According to r2SCAN ΔSCF on r2SCAN+rVV10 geometries, a surface O atom (bonded to Si, and to Hf of the adsorbate; 0.4 Å below the adsorbate-free surface's top heavy atom) beside the adsorbed product of the step Hf-O-H* + AlMe3 → Hf-O-AlMe2* + CH4 (earlier: HfCl4 binds at O-H and loses Cl as HCl, then H2O replaces the grafted group's Cl with OH, releasing HCl (three times)) on (101)-oriented α-cristobalite SiO2 with a single-silanol surface concentration of 4.9 × 10¹⁴ cm⁻² (surface coverage 0.61 nm⁻²) (remark: its lab check passed, but had no case like this; the product may have lower forms) has an O 1s core-electron binding energy (CEBE) from the adsorbate-free substrate's vacuum level on a scale anchored to one measured line of 537.33 eV, a binding energy offset of the oxygen 1s photoemission peak from the substrate's own peak of -0.64 eV, an initial-state component of the O 1s binding energy shift with respect to the substrate line of -0.09 eV and a final-state (screening) contribution to the O 1s binding energy shift from the substrate line of -0.55 eV.